Task: estimate the PBEsol ΔSCF on HSE06 geometries result for a Si atom (bonded to 1 H at 1.49 Å, 1 O at 1.62 Å and 2 Si at 2.30 to 2.32 Å; bonded to the added H; 2.6 Å into the Si from the interface) at a regular Si-Si bond with added 2 H (charge 0; 0.6 Å into the Si from the interface) in a stack of atomistic model 3 of SiO2 on the (001) surface of silicon (remark: atoms' shifts narrowly missed their lab check; one small model of the interface; atoms move off their sites; a lower structure may be missing; the frozen core made Si's shifts 12% too large in test molecules).
Answer: Si 2p BE shift (zero at the mean line inside defect-free Si) 0.67 eV, initial-state Si 2p CLS vs. the mean line of the defect-free Si interior 0.11 eV and Si 2p BE shift due to core-hole screening, relative to the mean line inside the Si in the absence of the defect 0.56 eV

Task: estimate the HSE06 ΔSCF on r2SCAN geometries result for the Li–Zn complex (Li_i–Zn_Si) in diamond cubic Si (charge -1, atom: Si with 3 Si at 2.34 to 2.37 Å, 1 Zn at 2.40 Å and 1 Li at 2.63 Å, 2.4 Å from the defect) (remark: such values missed their lab check; one k-point can split like atoms by about 0.3 eV; the frozen core may make Si's shifts 10 to 20% too large).
Answer: ΔBE(Si 2p) vs. defect-free bulk -0.86 eV